Calculated properties

Q: What does r2SCAN give for Heusler Au2ZrIn in Fm-3m?
A: The minimum over directions of the r2SCAN phonon-limited resistivity ρ at 300 K is 24.03 μΩ·cm, the ρ_max/ρ_min over crystal directions in r2SCAN is 1, the ρph(77 K) from Ziman's formula with r2SCAN is 5.39 μΩ·cm, the r2SCAN phonon-limited TCR at 300 K is 0.341 % per K, the Drude relaxation time at 300 K (r2SCAN) is 7.2 fs and the r2SCAN plasma frequency is 5.31 eV.

Task: estimate the r2SCAN+D4 result for BiSbI2 in No. 12.
Answer: minimum energy spacing between the highest and second-highest valence bands near the band edge 0.05 eV, hole effective mass in the lightest direction 0.48 m0, largest principal effective mass of holes 8.19 m0 and energy separation between the highest and second-highest valence bands at the VBM k-point 0.11 eV

Task: estimate the isotropic Eliashberg theory in PBEsol result for LaAu in No. 63.
Answer: superconducting Tc within the isotropic approximation to Eliashberg theory 0.0 K

Task: estimate the r2SCAN result for BaPb2V2O8 in No. 166.
Answer: electron density-of-states effective mass 4.48 m0, smallest principal value of the conduction-band effective mass tensor 1.30 m0, electron effective mass in the heaviest direction 1.84 m0, vertical energy gap from the conduction band edge to the next band up 0.35 eV, hole DOS mass 4.19 m0 and hole effective mass in the lightest direction 1.25 m0

Task: estimate the r2SCAN result for W3Mn3C in No. 227.
Answer: calculated band gap 0.00 eV

Q: What does r2SCAN+rVV10 give for AgAu2I3 in No. 20?
A: The volume is 32.9 Å^3/atom.

Q: What does r2SCAN give for Ca2Pd3Be in R-3m?
A: The calculated band gap is 0.00 eV.

Task: estimate the r2SCAN result for BaCu9P2 in I4/mmm.
Answer: net spin moment 0.00 μ_B/atom